Calculated properties

| crystal | system | functional | remark | core-level Hf 4f7/2 binding energy (from the vacuum level of the adsorbate-free surface, calibrated to one measured line) [eV] |
|---|---|---|---|---|
| am-HfO$_{2}$ with a surface OH concentration of 6.7 per nm² | surface Hf atom (bonded to 6 O, and to Cl of the adsorbate; 1.4 Å below the adsorbate-free surface's top heavy atom) beside intact adsorbed SiMeCl3, coverage 0.84 per nm² | PBEsol ΔSCF on r2SCAN+rVV10 geometries | its lab check passed, but had no case like this; one small patch, and a learned potential made the glass; its calibration, in a metal, may not carry over; at best metastable, as a reacted form is lower; a bond of the surface opens; less sure for a transition metal in a compound | 20.84 |